First-principles data

C12H20Cl2N2OPt in P-1; r²SCAN+rVV10; electrons per atom (filled shells, C 2p): 2.9; band centre from the valence band top (filled shells, C 2p): -5.15 eV; electrons per atom (filled shells, O 2p): 4.2; band centre from the valence band top (filled shells, O 2p): -4.72 eV; electrons per atom (filled shells, Cl 3p): 5.5; band centre from the valence band top (filled shells, Cl 3p): -2.32 eV
Sc4Rh2PdZn in R-3m; DFT-r2SCAN; electrons per atom (filled shells, Sc 3d): 1.8; band centre from the Fermi level (filled shells, Sc 3d): -2.32 eV; electrons per atom (filled shells, Rh 4d): 8.5; band centre from the Fermi level (filled shells, Rh 4d): -2.73 eV; electrons per atom (filled shells, Pd 4d): 9.3; band centre from the Fermi level (filled shells, Pd 4d): -3.92 eV
MgCrPuO6 in P-31c; r²SCAN+U; electrons per atom (filled shells, Cr 3d): 4.0; band centre from the valence band top (filled shells, Cr 3d): -2.97 eV; electrons per atom (filled shells, Pu 6d): 1.5; band centre from the valence band top (filled shells, Pu 6d): -4.44 eV; electrons per atom (filled shells, Pu 5f): 4.7; band centre from the valence band top (filled shells, Pu 5f): -2.76 eV
C8H8Cu3Na2O16 in P-1; r²SCAN+U+rVV10; electrons per atom (filled shells, Cu 3d): 9.2; band centre from the valence band top (filled shells, Cu 3d): -3.58 eV; electrons per atom (filled shells, H 1s): 0.8; band centre from the valence band top (filled shells, H 1s): -6.09 eV; electrons per atom (filled shells, C 2p): 2.0; band centre from the valence band top (filled shells, C 2p): -6.50 eV
PbGa2ZrCl8 in P2/m; r²SCAN+rVV10; electrons per atom (filled shells, Zr 4d): 2.4; electrons per atom (filled shells, Cl 3p): 5.4; band centre from the valence band top (filled shells, Cl 3p): -2.92 eV
La3Fe2C6 in P21/m; DFT-r2SCAN; electrons per atom (filled shells, La 5d): 1.9; band centre from the Fermi level (filled shells, La 5d): -3.53 eV; electrons per atom (filled shells, La 4f): 0.2; band centre from the Fermi level (filled shells, La 4f): -2.38 eV; electrons per atom (filled shells, Fe 3d): 6.6; band centre from the Fermi level (filled shells, Fe 3d): -2.69 eV
EuFe4Al8 in I4/mmm; DFT-r2SCAN; electrons per atom (filled shells, Eu 5d): 2.4; band centre from the Fermi level (filled shells, Eu 5d): -2.87 eV; electrons per atom (filled shells, Eu 4f): 6.7; band centre from the Fermi level (filled shells, Eu 4f): -0.40 eV; electrons per atom (filled shells, Fe 3d): 6.9; band centre from the Fermi level (filled shells, Fe 3d): -2.33 eV
Au2In2Ga in P21/m; DFT-r2SCAN; electrons per atom (filled shells, Au 5d): 9.6; band centre from the Fermi level (filled shells, Au 5d): -5.08 eV; electrons per atom (filled shells, In 5s): 1.2; band centre from the Fermi level (filled shells, In 5s): -5.59 eV; electrons per atom (filled shells, In 5p): 2.0; band centre from the Fermi level (filled shells, In 5p): -3.66 eV
Zr2Ni2Zn3 in C2/m; DFT-r2SCAN; electrons per atom (filled shells, Zr 4d): 3.4; band centre from the Fermi level (filled shells, Zr 4d): -2.15 eV; electrons per atom (filled shells, Ni 3d): 8.9; band centre from the Fermi level (filled shells, Ni 3d): -2.32 eV; electrons per atom (filled shells, Zn 3d): 9.9; band centre from the Fermi level (filled shells, Zn 3d): -7.46 eV
Ti2NH in P3m1; DFT-r2SCAN; electrons per atom (filled shells, Ti 3d): 2.8; band centre from the Fermi level (filled shells, Ti 3d): -2.82 eV; electrons per atom (filled shells, N 2p): 4.1; band centre from the Fermi level (filled shells, N 2p): -5.51 eV; electrons per atom (filled shells, H 1s): 1.2; band centre from the Fermi level (filled shells, H 1s): -6.78 eV
Mg3Pd2AgIn3 in P-62m; DFT-r2SCAN; electrons per atom (filled shells, Pd 4d): 9.5; band centre from the Fermi level (filled shells, Pd 4d): -3.00 eV; electrons per atom (filled shells, Ag 4d): 9.8; band centre from the Fermi level (filled shells, Ag 4d): -5.64 eV; electrons per atom (filled shells, In 5s): 1.4; band centre from the Fermi level (filled shells, In 5s): -5.77 eV
C10H8N2O7P2Sn3 in P-1; r²SCAN+rVV10; electrons per atom (filled shells, N 2p): 3.2; band centre from the valence band top (filled shells, N 2p): -4.82 eV; electrons per atom (filled shells, H 1s): 0.6; band centre from the valence band top (filled shells, H 1s): -6.66 eV; electrons per atom (filled shells, Sn 5s): 1.6; band centre from the valence band top (filled shells, Sn 5s): -4.28 eV
TiCo4Pt in F-43m; DFT-r2SCAN; electrons per atom (filled shells, Ti 3d): 3.0; band centre from the Fermi level (filled shells, Ti 3d): -2.28 eV; electrons per atom (filled shells, Co 3d): 7.7; band centre from the Fermi level (filled shells, Co 3d): -3.11 eV; electrons per atom (filled shells, Pt 5d): 9.0; band centre from the Fermi level (filled shells, Pt 5d): -3.92 eV
Ca3Pd2Au2 in C2/m; DFT-r2SCAN; electrons per atom (filled shells, Pd 4d): 9.7; band centre from the Fermi level (filled shells, Pd 4d): -2.97 eV; electrons per atom (filled shells, Au 5d): 9.8; band centre from the Fermi level (filled shells, Au 5d): -4.61 eV
RbTe2F9 in P-1; r²SCAN+rVV10; electrons per atom (filled shells, F 2p): 5.6; band centre from the valence band top (filled shells, F 2p): -3.01 eV
C10H14N2O6 in C2; r²SCAN+rVV10; electrons per atom (filled shells, C 2p): 2.5; band centre from the valence band top (filled shells, C 2p): -5.58 eV; electrons per atom (filled shells, H 1s): 0.6; band centre from the valence band top (filled shells, H 1s): -5.66 eV; electrons per atom (filled shells, O 2p): 4.7; band centre from the valence band top (filled shells, O 2p): -3.61 eV
C17H13F4NOS in P-1; r²SCAN+rVV10; electrons per atom (filled shells, N 2p): 3.2; band centre from the valence band top (filled shells, N 2p): -5.18 eV; electrons per atom (filled shells, S 3p): 3.9; band centre from the valence band top (filled shells, S 3p): -3.01 eV; electrons per atom (filled shells, F 2p): 5.1; band centre from the valence band top (filled shells, F 2p): -6.58 eV
K2Cd(TeO3)2 in R-3m; DFT-r2SCAN; electrons per atom (filled shells, K 3p): 6.0; band centre from the valence band top (filled shells, K 3p): -11.73 eV; electrons per atom (filled shells, Cd 4d): 9.9; band centre from the valence band top (filled shells, Cd 4d): -6.05 eV; electrons per atom (filled shells, Te 5s): 1.2; band centre from the valence band top (filled shells, Te 5s): -7.79 eV
Ba12Pt5As in C2/m; r²SCAN+rVV10; electrons per atom (filled shells, As 4p): 5.0; band centre from the Fermi level (filled shells, As 4p): -1.95 eV
C6ON4 in P21/c; r²SCAN+rVV10; electrons per atom (filled shells, C 2p): 2.3; band centre from the valence band top (filled shells, C 2p): -3.65 eV; electrons per atom (filled shells, O 2p): 4.2; band centre from the valence band top (filled shells, O 2p): -3.18 eV; electrons per atom (filled shells, N 2p): 3.4; band centre from the valence band top (filled shells, N 2p): -1.50 eV
Y8As3S4 in C2/m; DFT-r2SCAN; electrons per atom (filled shells, Y 4d): 2.1; electrons per atom (filled shells, As 4s): 1.5; band centre from the Fermi level (filled shells, As 4s): -11.42 eV; electrons per atom (filled shells, As 4p): 3.9; band centre from the Fermi level (filled shells, As 4p): -3.29 eV; electrons per atom (filled shells, S 3p): 4.7
Mg3IrPt2 in Cmmm; DFT-r2SCAN; electrons per atom (filled shells, Ir 5d): 8.6; band centre from the Fermi level (filled shells, Ir 5d): -2.06 eV; electrons per atom (filled shells, Pt 5d): 9.4; band centre from the Fermi level (filled shells, Pt 5d): -3.24 eV
LaCo3B in Imma; DFT-r2SCAN; electrons per atom (filled shells, B 2p): 2.8; band centre from the Fermi level (filled shells, B 2p): -3.84 eV
La2ScPd4Sb3 in P-4m2; DFT-r2SCAN; electrons per atom (filled shells, La 5d): 2.1; band centre from the Fermi level (filled shells, La 5d): -2.34 eV; electrons per atom (filled shells, La 4f): 0.2; band centre from the Fermi level (filled shells, La 4f): -1.85 eV; electrons per atom (filled shells, Sc 3d): 1.7; band centre from the Fermi level (filled shells, Sc 3d): -2.39 eV